First-principles data

With PBEsol, we obtain for In4Ni3Co [Im-3m] a lowest zone-centre optic mode frequency (negative when imaginary) of 56.04 1/cm.
With PBEsol, we obtain for Al2Cu2ZrY [P-6m2] (at the lattice parameters of YZrCu2Ga2) a lowest zone-centre optic mode frequency (negative when imaginary) of 87.69 1/cm.
With r2SCAN, we obtain for Ga5N2AsSb2 [R3m] a lowest zone-centre optic mode frequency (negative when imaginary) of 34.73 1/cm.
Calculations on Pt8Ta [I4/mmm] (-1.6% strain applied along the [100] axis) with PBEsol yield a lowest zone-centre optic mode frequency (negative when imaginary) of 97.19 1/cm.
Calculations on VNb2HfC4 [I4/mmm] with PET-MAD-S 1.6 (machine-learned potential) yield a lowest zone-centre optic mode frequency (negative when imaginary) of 159.1 1/cm.
Calculations on MgAg2SiSSe3 [Cm] with MACE-MPA-0 (machine-learned potential) yield a lowest zone-centre optic mode frequency (negative when imaginary) of 39.26 1/cm.
Calculations on LaIrAl3 [I4mm] with SevenNet-0 (machine-learned potential) (remark: doubtful: it relaxed to a cell whose proportions differ from the given one's by over 8%) yield a lowest zone-centre optic mode frequency (negative when imaginary) of 61.76 1/cm.
Calculations on wurtzite BP [P63mc] (-3.6% uniaxial strain along [0001]) with r2SCAN yield a lowest zone-centre optic mode frequency (negative when imaginary) of 211.9 1/cm, an ε∞ (isotropic average) of 8.664, a polarization-averaged long-wavelength refractive index of 2.943 and an optical anisotropy Δn (ne − no) of 0.025. In the lab, unstrained BP (F-43m) shows a refractive index of 3.34 (at 458 nm, 298 K, Brewster angle). In the lab, unstrained BP (zinc-blende, F-43m) shows an electronic permittivity of 8.2.
With PBEsol, we obtain for AuKRbAs [P21/m] a lowest zone-centre optic mode frequency (negative when imaginary) of 43.57 1/cm.
With PBEsol, we obtain for Mg4LaCd [P4/mmm] a lowest zone-centre optic mode frequency (negative when imaginary) of 64.27 1/cm.
With LDA, we obtain for MoP2 [Cmc21] a lowest zone-centre optic mode frequency (negative when imaginary) of 221.5 1/cm.
Calculations on Mg4S2SeTe [R3m] with r2SCAN yield a lowest zone-centre optic mode frequency (negative when imaginary) of 36.97 1/cm.
With HSE06, we obtain for PtCa4 [Pm-3m] a lowest zone-centre optic mode frequency (negative when imaginary) of 54.44 1/cm.
With PBEsol, we obtain for FeTiTe [F-43m] a lowest zone-centre optic mode frequency (negative when imaginary) of 236.8 1/cm.
Calculations on Au2ZnGeTe2Se2 [P1] with PET-MAD-S 1.6 (machine-learned potential) yield a lowest zone-centre optic mode frequency (negative when imaginary) of 33.75 1/cm.
Calculations on AgKAsCl6 [C2] with PBEsol yield a lowest zone-centre optic mode frequency (negative when imaginary) of 28.45 1/cm.
With HSE06, we obtain for Ba4SbBiO [I4mm] a lowest zone-centre optic mode frequency (negative when imaginary) of 47.12 1/cm.
Calculations on NiCuO2 [C2/m] (biaxially strained by +1% in the (001) plane) with PET-OMat-S (machine-learned potential) yield a lowest zone-centre optic mode frequency (negative when imaginary) of 148.3 1/cm.
Calculations on NaCaCdAs [F-43m] with PBEsol yield a lowest zone-centre optic mode frequency (negative when imaginary) of 70.36 1/cm.
Calculations on GaInCa6O2 [Fm-3m] with HSE06 yield a lowest zone-centre optic mode frequency (negative when imaginary) of 52.66 1/cm.
With PBEsol, we obtain for Cs3KRb2Au3I3 [Cm] a lowest zone-centre optic mode frequency (negative when imaginary) of 27.90 1/cm, an ε∞ (isotropic average) of 3.372 and a polarization-averaged long-wavelength refractive index of 1.836.
With r2SCAN, we obtain for GaLiNiCa [R3m] a lowest zone-centre optic mode frequency (negative when imaginary) of 128.5 1/cm.
Calculations on WVNbTi [F-43m] (biaxially strained by +0.75% in the (001) plane) with r2SCAN yield a lowest zone-centre optic mode frequency (negative when imaginary) of 159.3 1/cm.
With r2SCAN, we obtain for AlGa2InP4 [Cm] a lowest zone-centre optic mode frequency (negative when imaginary) of 70.49 1/cm, an ε∞ (isotropic average) of 8.899 and a polarization-averaged long-wavelength refractive index of 2.983.
With PET-OMat-S (machine-learned potential), we obtain for Pt6WTa [P-6m2] a lowest zone-centre optic mode frequency (negative when imaginary) of 63.36 1/cm.
With r2SCAN, we obtain for CoCN2 [P63/mmc] (-3% biaxial strain in the (0001) plane) a lowest zone-centre optic mode frequency (negative when imaginary) of 84.79 1/cm.
With HSE06, we obtain for ZnAgPd2 [Fm-3m] a lowest zone-centre optic mode frequency (negative when imaginary) of 136.8 1/cm.
With EAM (force field), we obtain for NiPt2Ta [I-4m2] a lowest zone-centre optic mode frequency (negative when imaginary) of 97.32 1/cm.
With PBEsol, we obtain for TiNi5 [Cmmm] (-2% uniaxial strain along [001]) a lowest zone-centre optic mode frequency (negative when imaginary) of 176.4 1/cm.
With r2SCAN, we obtain for ZnPbSeTe [Cc] (at the lattice parameters of CdZnSeTe) a lowest zone-centre optic mode frequency (negative when imaginary) of 28.03 1/cm.
With PBEsol, we obtain for orthorhombic WO3 [Pbcn] (+1% strain applied along the [100] axis) a lowest zone-centre optic mode frequency (negative when imaginary) of 16.01 1/cm.
Calculations on Ga2Li2S3Se [C2] with HSE06 yield a lowest zone-centre optic mode frequency (negative when imaginary) of 100.1 1/cm.